Calculated properties

Crystal & Space group & System & Method & Remark & Result \\
\hline
CaRuAsF (100) surface & P4/nmm, tetragonal & 4.0 Å film & DFT (r2SCAN) & - & electron affinity χ 3.91 eV \\
ZnInAsSe & R3m, rhombohedral & - & PET-MAD-S 1.6+D3(BJ) (machine-learned potential) & without LO-TO splitting & ω$_{max}$(Γ) 237 cm-1 \\
Nb$_5$Si$_2$P & Fmmm, orthorhombic & Ge on the Si site, 1 in 8 & HISS & - & DOS near E$_F$ (about ±0.4 eV) 0.391 states/eV per atom \\
W$_2$Co$_3$ & Fdd2, orthorhombic & - & DFT (r2SCAN) & - & average volume per atom 12.3 Å3/atom \\
Cd$_3$S$_2$Se & Fdd2, orthorhombic & - & Stillinger-Weber (force field) & - & average volume per atom 25.8 Å3/atom \\
CaCr2O6 & C2/m & - & DFT (PBEsol) & - & highest spin moment of any atom 0.729 Bohr magnetons \\
SrCa$_5$Ag$_6$ & P2/m, monoclinic & neutral Ca vacancy (site 1 of 3), 24-atom cell & BEEF-vdW & - & DOS near E$_F$ (about ±0.4 eV) 0.624 states/eV per atom \\
Zr$_3$N$_2$ (0001) surface & R-3c, rhombohedral & 10.4 Å film & DFT (r2SCAN) & - & work function 4.51 eV \\
Au$_3$SbBi$_2$ & Cmcm, orthorhombic & - & DFT (PBEsol) & - & ΔH$_f$ -0.06 eV/atom \\
HfNb$_{11}$ & Cmmm, orthorhombic & - & DFT (PBEsol) & - & average volume per atom 17.8 Å3/atom \\
Mg$_3$PdCu & Cmcm, orthorhombic & - & DFT (r2SCAN) & - & DOS near E$_F$ (about ±0.4 eV) 0.314 states/eV per atom \\
A15 V$_3$Sb & - & As on the Sb site, 1 in 8 & DFT (PBEsol) & - & DOS near E$_F$ (about ±0.4 eV) 0.838 states/eV per atom \\